Computed values

According to PET-MAD-S 1.6 (machine-learned potential), Ti3Mo3RhCu [R3] has a VRH shear modulus G of 90.14 GPa, a modulus of elasticity (Hill average) of 230.0 GPa, a C11 of 287.8 GPa, a C12 of 108.6 GPa, a C13 of 118.8 GPa and a C33 of 269.5 GPa. At the PET-OMAD-S (machine-learned potential) level, Cs2HgGeSe4 [I-42m] shows a VRH shear modulus G of 9.20 GPa, a modulus of elasticity (Hill average) of 23.90 GPa, a C11 of 33.19 GPa, a C12 of 10.51 GPa, a C13 of 6.68 GPa and a C33 of 71.89 GPa. According to MACE-MPA-0 (machine-learned potential), LaMgAuAg [R3m] has a VRH shear modulus G of 23.44 GPa, a modulus of elasticity (Hill average) of 62.22 GPa, a C11 of 91.92 GPa, a C12 of 42.74 GPa, a C13 of 48.99 GPa and a C33 of 75.41 GPa. According to PET-OMat-S (machine-learned potential), Zr5NbAu2 [P-4m2] has a VRH shear modulus G of 54.14 GPa, a modulus of elasticity (Hill average) of 141.2 GPa, a C11 of 229.5 GPa, a C12 of 61.61 GPa, a C13 of 64.78 GPa and a C33 of 242.8 GPa. At the PET-OMat-S+D3(BJ) (machine-learned potential) level, Y2In2Se3S3 [Cm] shows a VRH shear modulus G of 18.31 GPa, a modulus of elasticity (Hill average) of 47.11 GPa, a max. Γ phonon freq. (computed cell) of 342.3 cm-1, a mixing energy relative to YInSe3 and YInS3 in the P3m1 structure of 3.140 meV/atom and a ν_VRH of 0.287. At the PET-MAD-S 1.6 (machine-learned potential) level, ZnN6 [C2] shows a VRH shear modulus G of 8.04 GPa, a modulus of elasticity (Hill average) of 21.08 GPa, a ν_VRH of 0.310, a longitudinal wave speed cL in a polycrystal of 3.447 km s⁻¹, an aggregate shear-wave velocity VS of 1.807 km s⁻¹ and a Debye characteristic temperature from elastic data of 247.4 K. According to MACE-MPA-0 (machine-learned potential), Sc2AuZn [P4/mmm] has a VRH shear modulus G of 37.44 GPa, a modulus of elasticity (Hill average) of 95.88 GPa, a ν_VRH of 0.280, a longitudinal wave speed cL in a polycrystal of 4.022 km s⁻¹, an aggregate shear-wave velocity VS of 2.222 km s⁻¹ and a Debye characteristic temperature from elastic data of 274.9 K. At the SevenNet-l3i5 (machine-learned potential) level, Ta4Mo3 [P6/mmm] shows a VRH shear modulus G of 43.39 GPa, a modulus of elasticity (Hill average) of 122.5 GPa, a C11 of 309.4 GPa, a C12 of 227.0 GPa, a C13 of 180.0 GPa and a C33 of 289.9 GPa. According to PBEsol, TiSn3S6Se2 [R-3m] has a VRH shear modulus G of 23.58 GPa, a modulus of elasticity (Hill average) of 59.14 GPa, a C11 of 68.35 GPa, a C12 of 21.99 GPa and a C13 of 23.78 GPa. At the SevenNet-l3i5 (machine-learned potential) level, Ta6Cr2FeCo3 [Immm] shows a VRH shear modulus G of 29.06 GPa, a modulus of elasticity (Hill average) of 83.37 GPa, a ν_VRH of 0.434, a longitudinal wave speed cL in a polycrystal of 4.298 km s⁻¹, an aggregate shear-wave velocity VS of 1.464 km s⁻¹ and a Debye characteristic temperature from elastic data of 203.2 K. According to PET-MAD-S 1.6+D3(BJ) (machine-learned potential), Cs2K3NaH4Br2 [Amm2] has a VRH shear modulus G of 6.36 GPa, a modulus of elasticity (Hill average) of 16.25 GPa, a ν_VRH of 0.277, a longitudinal wave speed cL in a polycrystal of 2.882 km s⁻¹, an aggregate shear-wave velocity VS of 1.600 km s⁻¹ and a Debye characteristic temperature from elastic data of 167.6 K. According to N12, AuInSn2 [P4/mmm] has a VRH shear modulus G of 13.39 GPa, a modulus of elasticity (Hill average) of 37.33 GPa, a C11 of 75.60 GPa, a C12 of 50.27 GPa, a C13 of 53.09 GPa and a C33 of 64.10 GPa. According to PET-OMat-S (machine-learned potential), BeZnSi2P4 [I-4] has a VRH shear modulus G of 61.57 GPa, a modulus of elasticity (Hill average) of 149.5 GPa, a C11 of 144.7 GPa, a C12 of 57.64 GPa, a C13 of 58.20 GPa and a C33 of 147.1 GPa. At the PBEsol level, Sr2SeTe [R-3m] shows a VRH shear modulus G of 25.07 GPa, a modulus of elasticity (Hill average) of 62.19 GPa, a C11 of 71.02 GPa, a C12 of 20.53 GPa and a C13 of 28.17 GPa. According to MACE-MPA-0 (machine-learned potential), TaTiRh4Al6 [I4/mmm] has a VRH shear modulus G of 88.07 GPa, a modulus of elasticity (Hill average) of 227.6 GPa, a max. Γ phonon freq. (computed cell) of 356.1 cm-1, a mixing energy relative to TiRh2Al3 and TaRh2Al3 in the P4/mmm structure of 3.139 meV/atom, a ν_VRH of 0.292 and a longitudinal wave speed cL in a polycrystal of 6.258 km s⁻¹. At the PET-OMat-S (machine-learned potential) level, SrZrRhAl [F-43m] shows a VRH shear modulus G of 13.44 GPa, a modulus of elasticity (Hill average) of 38.33 GPa, a C11 of 118.1 GPa, a C12 of 70.77 GPa, a C44 of 9.02 GPa and a ν_VRH of 0.426.